Calculated properties

compound	symmetry	theory	result
AgBiO2	R-3m	r²SCAN	magnetic moment 0.00 μB per atom
CdBaSiTe4	I-4	a fit to the RPA's screening (on r²SCAN's bands)	range-separation parameter 1.15 Å⁻¹
K3NbWO7	Cm	r²SCAN	magnetic moment 0.00 μB per atom
Rh3Te4	C2/m	r²SCAN	total solar absorptance of a smooth, flat surface 45 %; −ε_1/ε_2 at 633 nm 0.11; optical reflectivity at a wavelength of 633 nm 54 %; light transmittance τ_v for a 10-nm-thick layer 29 %